Computed values

Compound & Case & Method & Remark & Core-level O 1s binding-energy shift (relative to its element's mean in the defect-free film) [eV] \\
\hline
amorphous In-Ga oxide (In:Ga = 1:5) & O atom (of a hydroxyl; neighbours Ga at 1.90 Å (which has 4 O), In at 2.27 Å (6 O), In at 2.35 Å (6 O); H at 0.972 Å; 0.97 Å from the defect) at interstitial H (charge +1; as a hydroxyl; nearest metals Ga at 2.3 Å, In at 2.6 Å, Ga at 2.7 Å, In at 2.9 Å and In at 2.9 Å) & LAK ΔSCF on r²SCAN geometries & a learned potential made the glass; without the cell's charged background, about 0.2 eV higher per unit of positive charge & 2.04 \\